Calculated properties

* SiV2MoO10, 2D sheet, uniaxially strained in-plane by +3%, normal to a shortest lattice vector: LDA ionisation energy 8.45 eV
* ordered WSe1.5Te0.5, 2D sheet: PBE (remark: doubtful) ionisation energy 4.75 eV
* PbI2 (lead iodide), 2D sheet: r2SCAN ionisation energy 6.69 eV
* NiI2 (nickel iodide), 2D sheet: PBEsol+U (remark: not the ground state) ionisation energy 5.69 eV
* BiSbSe3, 2D sheet: PBE ionisation energy 5.73 eV
* zirconium tin sulfide (ZrSn3S8), 2D sheet, -2.4% in-plane biaxial strain: LDA ionisation energy 6.63 eV
* WMoTe4, sheet, +0.8% biaxial strain in its plane: PBE ionisation energy 4.83 eV
* ordered W0.5Mo0.5S2, 2D sheet: PBE ionisation energy 5.80 eV
* Bi3SbSe6, 2D sheet, uniaxially strained in-plane by +1%, normal to a shortest lattice vector: rSCAN (remark: doubtful) ionisation energy 6.00 eV
* CdF2 (cadmium fluoride), 2D sheet, uniaxial strain of +3.2% parallel to the shortest primitive vector: PBE+D3 ionisation energy 8.74 eV
* VPO3, 2D sheet: PBEsol (remark: doubtful) ionisation energy 5.00 eV
* BiSbTe3, 2D sheet: WC ionisation energy 5.03 eV
* SnS2 (tin disulfide), 2D sheet: PBEsol ionisation energy 6.75 eV
* GeSe (germanium selenide), 2D sheet, uniaxial strain of +1.5% parallel to the shortest primitive vector: HSE06 ionisation energy 4.54 eV
* Sn2SeTe, sheet, +1% biaxial strain in its plane: r2SCAN (remark: doubtful: the k-points may have missed a band edge, or a crossing of bands) ionisation energy 4.47 eV
* GeSb2Se2Te2, sheet, +2.25% uniaxial strain along a shortest lattice vector, other dimensions held: LAK (remark: doubtful) ionisation energy 5.77 eV
* Bi3AsSe6, 2D sheet, uniaxial strain of +2.4% parallel to the shortest primitive vector: PBE (remark: doubtful) ionisation energy 5.85 eV
* Sn3PbS2Se2, 2D sheet, +0.75% in-plane biaxial strain: PBEsol (remark: doubtful) ionisation energy 4.54 eV
* ordered Ti0.5Hf0.5SSe, 2D sheet: PBE (remark: doubtful) ionisation energy 6.23 eV
* GaSbBr6, sheet: PBE ionisation energy 6.68 eV
* MgO (magnesium oxide), 2D sheet: LDA ionisation energy 5.51 eV
* In2GaSb3S9, 2D sheet: PBE (remark: doubtful) ionisation energy 6.02 eV
* Sn3PbO4, sheet, +1.6% uniaxial strain in its plane, at right angles to a shortest lattice vector, other dimensions held: PBEsol (remark: doubtful) ionisation energy 5.42 eV
* WPBr, sheet: r2SCAN (remark: doubtful) ionisation energy 6.30 eV
* BiSb3Se6, 2D sheet: PBEsol (remark: doubtful: the cells may differ in a second way, such as a distortion that only some of them made, so their differences needn't come from the stated change) ionisation energy 5.21 eV
* SnGeS2Se2, sheet: PBEsol (remark: doubtful) ionisation energy 5.78 eV
* GaTe, sheet, on the lattice of GaSe: HSE06 ionisation energy 4.71 eV
* NbS2I2, 2D sheet: HSE06@PBE ionisation energy 5.83 eV
* CaCl2 (calcium chloride), 2D sheet: r2SCAN ionisation energy 8.57 eV
* ordered PbS0.5Se0.5, 2D sheet, +1% in-plane biaxial strain: revPBE ionisation energy 4.57 eV
* ZnO (zinc oxide), 2D sheet: HSE06 ionisation energy 4.91 eV
* Bi3SbTe6, 2D sheet, -1.5% in-plane biaxial strain: r2SCAN ionisation energy 5.21 eV